When NbO₆Pb₂Sc (R-3, #148) is calculated with SevenNet-l3i5 (machine-learned potential), the enthalpy of formation is -2.25 eV/atom.